P42/nmc tetragonal ZrO₂ containing 12.5% titanium on the metal sites, clamped to the polar phase's (001) plane at +2% biaxial strain, in its own lowest orientation, one quasi-random Zr28Ti4O64 cell by r²SCAN+rVV10 (remark: the tetragonal cell is distorted, and is tetragonal only on average) -> average QTAIM atomic charge of Ti 2.34 e, average QTAIM atomic charge of Zr 2.69 e, average QTAIM atomic charge of O -1.32 e
monoclinic (P21/c) ZrO2 with Ti on 6.25% of the cation sites, clamped to the polar phase's (111) plane at +2% biaxial strain, in its own lowest orientation, one quasi-random Zr30Ti2O64 cell by r²SCAN+rVV10 -> average QTAIM atomic charge of Ti 2.35 e, average QTAIM atomic charge of Zr 2.68 e, average QTAIM atomic charge of O -1.33 e
monoclinic HfO₂, space group P21/c, with Ti substituted on 6.25% of the cation sublattice, clamped to the polar phase's (111) plane at +3% biaxial strain, in its own lowest orientation, one quasi-random Hf30Ti2O64 cell by r²SCAN+rVV10 -> average QTAIM atomic charge of Ti 2.35 e, average QTAIM atomic charge of Hf 2.72 e, average QTAIM atomic charge of O -1.35 e
polar orthorhombic (Pca21) Hf₀.₅Zr₀.₅O₂ with Ti on 18.8% of the cation sites, stress-free, one quasi-random Hf13Zr13Ti6O64 cell by r²SCAN+rVV10 -> average QTAIM atomic charge of Ti 2.35 e, average QTAIM atomic charge of Hf 2.73 e, average QTAIM atomic charge of Zr 2.69 e, average QTAIM atomic charge of O -1.32 e
polar orthorhombic (Pca21) Hf₀.₅Zr₀.₅O₂ with Ti on 6.25% of the cation sites, (001) film at -2% biaxial strain, one quasi-random Hf15Zr15Ti2O64 cell by r²SCAN+rVV10 -> average QTAIM atomic charge of Ti 2.36 e, average QTAIM atomic charge of Hf 2.72 e, average QTAIM atomic charge of Zr 2.69 e, average QTAIM atomic charge of O -1.34 e
Ti:Hf₀.₅Zr₀.₅O₂ in the antipolar Pbca phase, 9.38 cation% Ti, stress-free, one quasi-random Zr15Hf14Ti3O64 cell by r²SCAN+rVV10 -> average QTAIM atomic charge of Ti 2.36 e, average QTAIM atomic charge of Hf 2.73 e, average QTAIM atomic charge of Zr 2.69 e, average QTAIM atomic charge of O -1.34 e